- dizirconium silicide (Zr2Si) [#140]: BLYP electronic DOS in a window of about ±0.4 eV centered on the Fermi energy 0.608 states/eV per atom
- Li2Pb2S3 (lithium lead sulfide) [#12]: GAM theoretical energy band gap 1.2 eV
- HfVGe (hafnium vanadium germanide) [#129], (001) surface, slab thickness = 21.6 Å: r2SCAN+SOC theoretical energy band gap 0.0 eV
- SnGe4Se3Te2 [Cm]: PBEsol lattice parameter along the a axis 7.053 Å, lattice constant b 4.072 Å, c 17.21 Å
- YCuS2 [P212121], (001) surface, 18.5 Å film: r2SCAN+D3(BJ)-ATM E_vac − E_CBM 4.3 eV
- Sr8RuIrO12 (strontium ruthenium iridium oxide) [#148]: optB88-vdW (remark: doubtful: the smearing may have much effect on the result) largest on-site spin moment 1.583 μB
- Y4RuIr2 intermetallic [#166], neutral H(i), 28-atom supercell: r2SCAN+D3(BJ) electronic DOS in a window of about ±0.4 eV centered on the Fermi energy 0.463 states/eV per atom
- ScRh3B2 (scandium rhodium boride) [#191], neutral V(Sc), 36-atom supercell, elemental reference states: r2SCAN defect formation energy 3.7 eV
- SiGe [#38], neutral V(Ge) (next to 1 Ge and 3 Si), biaxial ε∥ = +1.5% on (10-10), 32 atoms/cell: GW (G0W0 from PBEsol) (remark: doubtful: the cell, or its vacuum, may be too small for this result) theoretical widest band gap in the vicinity of the Fermi level 0.759 eV, theoretical occupied-unoccupied gap 0.759 eV; vs experiment: Si0.5Ge0.5 (alloy, amorphous): optical gap = 1.45 eV (film, hydrogenated a-Si,Ge:H, about 50 at.% Ge, glow discharge, Tauc plot)
- WMoS3Se [#26], Br(S) (site 3 of 3), 1 in every 12 substituted: r2SCAN-L (remark: doubtful: it includes the strain energy of another functional's geometry) energy of substitution 1.6 eV
- Fe6PtPdNi2 intermetallic [#99], (110) surface, slab thickness = 7.5 Å: AM05 (remark: doubtful: it includes the strain energy of another functional's geometry) surface energy σ 2.6 J/m²
- Ta7Nb9 [Pm-3m], neutral Ta vacancy (site 1 of 3), 32-atom cell: rev-vdW-DF2 electronic DOS in a window of about ±0.4 eV centered on the Fermi energy 1.206 states/eV per atom